Computed values

According to r²SCAN+D4, As4S4 [I-42m, tetragonal] has a quadrupole resonance frequency of ⁷⁵As of 93.6 MHz.